AlN (space group P6₃mc), I2-type BSF on (0001), p = 10×10²⁰ cm⁻³ by PBEsol on r2SCAN geometries (remark: not checked against measurements) → fault energy 192 mJ/m²
Ru (space group Fm-3m), inclusion of four hexagonally stacked layers on (111), both faces together by LDA on r2SCAN geometries (remark: not checked against measurements) → fault energy -1160 mJ/m²
InAs (space group F4̄3m), (111) coherent twin boundary, rotational twin, n-type, carrier concentration 2×10^20 cm^-3 by PBEsol on r2SCAN geometries (remark: not checked against measurements) → fault energy 16.9 mJ/m²
SiC (space group P63mc), inclusion of four cubically stacked layers on (0001), both faces together by r2SCAN (remark: not checked against measurements) → fault energy -69.9 mJ/m², fault energy before relaxation -66.2 mJ/m²
InP (space group F4̄3m), ISF lying in the (111) plane, n = 2×10²⁰ cm⁻³ by PBEsol on r2SCAN geometries (remark: not checked against measurements) → fault energy 21.1 mJ/m²
ZnO (space group P6₃mc), I2-type BSF on (0001), 2% biaxial compressive strain in the plane by LDA on r2SCAN geometries (remark: not checked against measurements) → fault energy 36.6 mJ/m²
BeO (space group P6₃mc), I3 stacking fault, also called T2, on the (0001) plane by PBEsol on r2SCAN geometries (remark: not checked against measurements) → fault energy 67.0 mJ/m²
(111) intrinsic stacking fault in a random fcc Al₀.₉₁₇Mg₀.₀₈₃ alloy, neglecting segregation by PBEsol on r2SCAN geometries (remark: the same calculation in r2SCAN missed its lab check) → fault energy 126 mJ/m²
CdTe (space group F4̄3m), (111) coherent twin boundary, rotation twin, 2% biaxial tensile strain in the plane by PBEsol on r2SCAN geometries (remark: not checked against measurements) → fault energy 7.1 mJ/m²
Al (space group Fm3̄m), ISF lying in the (111) plane, stretched by 3% perpendicular to the plane, with the work term for that constant stress included by PBEsol on r2SCAN geometries (remark: not checked against measurements) → fault energy 104 mJ/m²
BN (space group F4̄3m), antiphase boundary with (110) as its boundary plane, with in-plane displacement from the ideal configuration, p-type, carrier density 2×10²⁰ cm⁻³ by HSE06 on r2SCAN geometries (remark: not checked against measurements; the cell has little or no gap) → fault energy 5997 mJ/m²
GaAs (space group F4̄3m), ISF lying in the (111) plane, 2% biaxial compressive strain in the plane by HSE06 on r2SCAN geometries (remark: not checked against measurements) → fault energy 33.4 mJ/m²